gas-phase reaction OsO₂Cl⁻ → OsO₂⁻ + Cl by ωB97M-V//ωB97X-D3(BJ) (remark: not checked against measurements) → dissociation energy at 0 K 3.99 eV
diamond cubic Si (space group Fd-3m), interstitial Nb, net spin 3 μB at charge +2 and 2 μB at charge +1 by r2SCAN + one-dimensional multiphonon theory with HSE06 coupling (remark: such values missed their lab check badly, and real capture can be far faster) → direct multiphonon capture cross-section at 300 K (hole capture at charge +1) 5.4e-18 cm²